Ra3SiO [Pnma] / DFT-r2SCAN / bulk modulus B0: 36 GPa
Be₂PN₃ [No. 9] / DFT-HSE06 / maximum directional lattice thermal conductivity κ_lat at T = 300 K (BTE with HSE06 force constants): 173.70 W/m-K
Cu₄TiSe₄ [No. 160], temperature: 300, bands: hse06, carriers: electrons, doping: 19 / r²SCAN's bands fitted to HSE06's (with spin-orbit coupling) / SOC-included HSE06 gap of the input bands: 0.82 eV
BeAl2O4 [R-3], (01-12) surface / DFT-r2SCAN / E_surf: 1.67 J/m^2
rhombohedral graphite (C) [R-3m] / r²SCAN+rVV10 / magnetic moment: 0.00 μB/atom
β-VO(PO4) [Pnma] / DFT-HSE06 / calculated direct gap Eg^dir: 3.48 eV / mass density: 3.05 g/cc / decomposition energy (negative if stable): -39 meV per atom
Nb₆AuIn [No. 123] / DFT-r2SCAN / mass density: 9.85 g/cc / cohesive energy of the solid: 5.63 eV/atom / N(EF): 0.703 per eV per atom
HgGa₄As₄Te [No. 1], (102̄) face / r²SCAN+rVV10 / E_surf: 0.66 J/m^2